Calculated properties

We ran ωB97X-D3(BJ) on the gas-phase protolysis In(CH3)3 + CH3CH2OH → In(CH3CH2O)(CH3)2 + CH4 and found that its H-C distance (new bond in the second product) is 1.10 Å and its H-C Mayer bond order (new bond in the second product) is 1.00.
We ran ωB97X-D3(BJ) on the transition state of the gas-phase silylation Pt(CH3)2(cod) + SiHCl3 → Pt(SiCl3)(CH3)(cod) + CH4 (singlet path, step 2 of 2; cod: 1,5-cyclooctadiene) and found that its H-C distance (bond that the reaction forms) is 1.59 Å and its H-C Mayer bond order (bond that the reaction forms) is 0.37.
We ran ωB97X-D3(BJ) on the saddle point for the gas-phase Al(CH<sub>3</sub>)ClI + HI → AlClI<sub>2</sub> + CH<sub>4</sub> protonolysis reaction (S = 0 pathway) and found that its H-C distance (forming bond) is 1.67 Å and its H-C Mayer bond order (forming bond) is 0.18.
When the saddle point for the gas-phase Al(C<sub>2</sub>H<sub>5</sub>)<sub>2</sub>(CH<sub>3</sub>O) + CH<sub>3</sub>OH → Al(C<sub>2</sub>H<sub>5</sub>)(CH<sub>3</sub>O)<sub>2</sub> + C<sub>2</sub>H<sub>6</sub> protonolysis reaction (S = 0 pathway) is calculated with ωB97X-D3(BJ), the H-C distance (forming bond) is 1.50 Å and the H-C Mayer bond order (forming bond) is 0.33.
We ran ωB97X-D3(BJ) on the transition state of the gas-phase protolysis PtH(CH3)(cod) + H2 → PtH2(cod) + CH4 (singlet path, step 2 of 2; cod: 1,5-cyclooctadiene) and found that its H-C distance (bond that the reaction forms) is 1.53 Å and its H-C Mayer bond order (bond that the reaction forms) is 0.38.
When the transition state of the gas-phase protolysis Cu(P(CH3)3)Cp + HCOOH → Cu(P(CH3)3)(HCOO) + CpH (S = 0 pathway) is calculated with ωB97X-D3(BJ), the H-C distance (forming bond) is 1.37 Å and the H-C Mayer bond order (forming bond) is 0.48.
We ran ωB97X-D3(BJ) on the reactant complex of the gas-phase protolysis Al(CH3CH(CH3)O)(CH3)2 + N2H4 → Al(CH3CH(CH3)O)(NH2NH)(CH3) + CH4 (singlet spin state) and found that its H-C distance (bond that the reaction forms) is 3.04 Å and its H-C Mayer bond order (bond that the reaction forms) is 0.00.
When the transition state of the gas-phase protolysis Ti(N(CH3)2)3Cp + HI → Ti(N(CH3)2)3I + CpH (S = 0 pathway) is calculated with ωB97X-D3(BJ), the H-C distance (forming bond) is 1.15 Å and the H-C Mayer bond order (forming bond) is 0.74.
When the gas-phase protolysis NiCp2 + PH3 → Ni(PH2)Cp + CpH is calculated with ωB97X-D3(BJ), the H-C distance (new bond in the second product) is 1.11 Å and the H-C Mayer bond order (new bond in the second product) is 0.92.
We ran ωB97X-D3(BJ) on the saddle point for the gas-phase W(CH<sub>3</sub>)<sub>6</sub> + HI → W(CH<sub>3</sub>)<sub>5</sub>I + CH<sub>4</sub> protonolysis reaction (S = 0 pathway) and found that its H-C distance (forming bond) is 1.83 Å and its H-C Mayer bond order (forming bond) is 0.11.
When the saddle point for the gas-phase B(CH<sub>3</sub>)<sub>3</sub> + N<sub>2</sub>H<sub>4</sub> → B(CH<sub>3</sub>)<sub>2</sub>(NHNH<sub>2</sub>) + CH<sub>4</sub> protonolysis reaction (S = 0 pathway) is calculated with ωB97X-D3(BJ), the H-C distance (forming bond) is 1.37 Å and the H-C Mayer bond order (forming bond) is 0.44.
We ran ωB97X-D3(BJ) on the transition state of the gas-phase protolysis Ru(C2H5)Cp(CO)2 + CH3SH → Ru(C2H5)(CH3S)(CO)2 + CpH (singlet path) and found that its H-C distance (forming bond) is 1.41 Å and its H-C Mayer bond order (forming bond) is 0.42.
When the transition state of the gas-phase protolysis Pt(MeCp)(CH3)2Cl + HCl → Pt(MeCp)(CH3)Cl2 + CH4 (spin multiplicity 1, reaction step 2/2) is calculated with ωB97X-D3(BJ), the H-C distance (bond that the reaction forms) is 1.13 Å and the H-C Mayer bond order (bond that the reaction forms) is 0.80.